Formula & Space group & Theory & Remark & Result \\
\hline
Na$_2$LiRhH$_6$ & No. 164 & LDA & - & hole mass (harmonic mean over directions) 1.114 m_e; shear modulus (Hill average) 15.09 GPa; Young's modulus (Hill average) 36.54 GPa; elastic constant C11 55.82 GPa; elastic constant C12 11.57 GPa \\
LuOBr & No. 59 & rVV10 & doubtful & hole mass (harmonic mean over directions) 1.660 m_e \\